Calculated properties

r2SCAN+rVV10 on rescaled r2SCAN geometries gives P bound to the Al vacancy in Al1 Co1 (space group Pm$\bar{3}$m) (P with 8 Co and 6 Al neighbors) (remark: not checked against measurements; run without spin, though r2SCAN would give the crystal moments; the small cell strains the interstitial, raising its energy) a binding energy of interstitial phosphorus to the vacancy excluding ZPE (positive for attraction) of 8.65 eV and a trapping energy of interstitial phosphorus at the vacancy (positive if trapping is favourable, including r2SCAN zero-point energy) of 8.69 eV.